[HSEsol] ordered In0.25Ga0.5Al0.25As (Cm): calculated energy gap = 0.82 eV
[GGA-PBEsol] ordered Sb2Se0.5Te2.5, nanosheet: valence band maximum below the vacuum level = 4.90 eV
[EAM (force field)] TaMo4 (I4/m), (110) surface, 5.0 Å film: γ_surf = 2.45 J/m²
[PBE+D3(BJ)] orthorhombic magnesium silicon nitride: calculated energy gap = 4.00 eV; vs expt.: band gap 5.6 eV (X-ray emission and absorption)
[GGA-PBEsol] BaSrZr2O6 (Fm-3m): V/N = 14.4 Å3/atom
[GGA-PBE] LiMgN, (101) film, about 12 Å thick, with Ag for the outermost Li: electron affinity = 2.96 eV
[GGA-PBE] In2GaPSb2 (Imm2), (010) surface, 20.0 Å film: average nearest-neighbor distance ⟨d_NN⟩ = 2.610 Å, slab thickness between the outermost nuclei = 18.19 Å, shortest interatomic contact = 2.527 Å
[vdW-DF-C09] TaTiC2 (R-3m), P(C) defect, 1 in every 14 substituted (remark: doubtful: it includes the strain energy of another functional's geometry): substitution energy E_sub = 1.62 eV